At the GGA-PBEsol level, TaTi3Si4 (Pmmm, No. 47) (-2.4% uniaxial strain parallel to [001]) shows a maximum distance from Ta to its first-shell neighbors of 2.858 Å and an average lateral strain of 1.100 %.
According to r²SCAN, NiLaSr2O5 (Cmc21, No. 36) has a largest local magnetic moment (spin contribution) of 1.920 μB.
At the GGA-PBEsol level, TiCdCu2Te4 (I-42m, No. 121) (-0.5% uniaxial strain parallel to [110]) (remark: doubtful: the gap is so narrow that the bands may be inverted) shows an average electron effective mass of 0.71 m_0.
At the GGA-PBEsol level, Ti2ZrHfSi4 (Pm, No. 6) (under biaxial strain of +3.6% in the (001) plane) shows a maximum distance from Hf to its first-shell neighbors of 2.811 Å and a perpendicular strain ε_⊥ along the (001) normal of -2.890 %.